| Crystal | Symmetry | System | Theory | Remark | Result |
|---|---|---|---|---|---|
| Ga<sub>3</sub>Al<sub>4</sub>P<sub>6</sub>As | #160 | +3.6% biaxial strain in the (0001) plane | evGW0@PBEsol | - | calculated E<sub>g</sub>^dir 1.913 eV |
| La<sub>2</sub>Bi<sub>2</sub>In<sub>2</sub>O | #139 | - | HSE06 hybrid DFT | - | lowest zone-centre optic mode frequency (negative when imaginary) 42.54 cm^-1 |
| Zr<sub>2</sub>Ti<sub>2</sub>CN<sub>3</sub> | #160 | -1.2% uniaxial strain along [0001] | DFT-LDA | - | mean density of states in a window of roughly ±0.2 eV centred on E<sub>F</sub> 0.352 states/eV per atom |
| LaNiO6Cl | P312 | - | BLYP | not the ground state; doubtful | cell volume per atom 13.4 A^3/atom |
| CdGa<sub>2</sub>SiAs<sub>4</sub> | #121 | - | DFT (PBEsol) | without LO-TO splitting | highest-frequency Γ mode without LO–TO splitting 385 cm^-1 |
| AlInSe<sub>3</sub> | #160 | - | rev-vdW-DF2 | - | ΔH<sub>f</sub> -0.68 eV/atom |
| Na<sub>2</sub>ReF<sub>6</sub> | #164 | - | DFT-LDA | - | net magnetization 0.33 μ_B/atom |
| AlBN<sub>2</sub> | #160 | on the lattice of GaBN2 | SCAN | - | electron band mass 0.43 m0 |